Calculated properties

When NiCo (0001) in R-3m is calculated with r2SCAN, the surface energy is 2.0 J/m2.
We ran r2SCAN on the (102) surface of Mg2ZnP2 in I-42d and found that its surface energy is 0.8 J/m2.